Compound & System & Functional & Remark & Result \\
\hline
amorphous Si3N4 with 4.3 NH2 and 4.3 NH per nm² & reaction [C2H3O2]* + Ru(acac)3 → acac* + [C2H3O2]Ru(acac)2 (Ru(acac)3 = tris(acetylacetonato)ruthenium) at a full inhibitor layer of acetic acid (bound by AcOH + NH2* → C2H3O2* + NH3; 4.3 per nm²), 1.16 nm² cell, gas at 10 Pa & transition-state theory on optB88-vdW//r2SCAN+rVV10 & not checked against measurements; crowded by its periodic images; from a constrained structure, not a true saddle; its edge-sharing tetrahedra may be unusually reactive; one patch of a glass that a learned potential made; the final products' energy is unknown; the slab has a lower form; with estimated vibrations & lg(r$_{net}$ / s⁻¹) per site, competing pathways excluded, T = 150 °C -38.7; lg(r$_{net}$ / s⁻¹) per site, competing pathways excluded, T = 250 °C -32.0; lg(r$_{net}$ / s⁻¹) per site, competing pathways excluded, T = 350 °C -27.5 \\
clean TiN(100) & reaction MoOCl4 → MoOCl3* + Cl* at a full inhibitor layer of pyridine (bound by pyridine → C5H4N* + ½ H2; 4.5 per nm²), 1.78 nm² periodic slab, gas held at 10 Pa & transition-state theory on r2SCAN+rVV10 & not checked against measurements; a product has no bond to the surface, and might desorb; each molecule is taken to wait as the bound ion; its electronic state is in doubt; the adsorbed precursor is ionized, so this holds only at about one per cell; the product can fall back, so it assumes a further step that takes 1 s; with estimated vibrations & lg(r$_{net}$ / s⁻¹) per site, competing pathways excluded, T = 250 °C -3.2; lg(r$_{net}$ / s⁻¹) per site, competing pathways excluded, T = 400 °C -2.9; lg(r$_{net}$ / s⁻¹) per site, competing pathways excluded, T = 550 °C -2.7 \\
amorphous HfO2 with 6.7 OH per nm² & reaction Hthd → thd* + H* (by O-H scission; Hthd = 2,2,6,6-tetramethyl-3,5-heptanedione (enol)), 2.39 nm² cell, gas at 10 Pa & transition-state theory on optB88-vdW//r2SCAN+rVV10 & r2SCAN+rVV10 missed its lab check on sticking probabilities; a lower path may exist; an unconfirmed saddle; one patch of a glass that a learned potential made; other bonds change too; the product can fall back, so it assumes a further step that takes 1 s; with estimated vibrations & lg(r$_{net}$ / s⁻¹) per site, competing pathways excluded, T = 150 °C 0.8; lg(r$_{net}$ / s⁻¹) per site, competing pathways excluded, T = 250 °C 0.6; lg(r$_{net}$ / s⁻¹) per site, competing pathways excluded, T = 350 °C -0.8; lg(r$_{net}$ / s⁻¹) per site, competing pathways excluded, T = 450 °C -2.8 \\
bare W(110) surface & reaction MoCl5 → MoCl4* + Cl* at a full inhibitor layer of dichlorodimethylsilane (bound by SiMe2Cl2 → SiC2H6* + 2 Cl*; 2.0 per nm²), less one molecule per cell,, 1.48 nm² periodic slab, gas held at 10 Pa & transition-state theory on optB88-vdW//r2SCAN+rVV10 & not checked against measurements; from a constrained structure, not a true saddle; the inhibitors move aside, over an unknown barrier; the product can fall back, so it assumes a further step that takes 1 s; with estimated vibrations & lg(r$_{net}$ / s⁻¹) per site, competing pathways excluded, T = 250 °C -3.1; lg(r$_{net}$ / s⁻¹) per site, competing pathways excluded, T = 400 °C -2.2; lg(r$_{net}$ / s⁻¹) per site, competing pathways excluded, T = 550 °C -1.6 \\